We ran r²SCAN on the 78 O atoms in amorphous gallium zinc oxide with an atomic Ga:Zn ratio of 1:5 (defect-free, quenched sample 4) (remark: not checked against measurements; a learned potential made the glass) and found that its standard deviation over atoms of the initial-state O 1s shift is 0.31 eV, its lowest initial-state O 1s binding-energy shift (relative to their mean) is -0.52 eV and its highest initial-state O 1s binding-energy shift (relative to their mean) is 0.91 eV.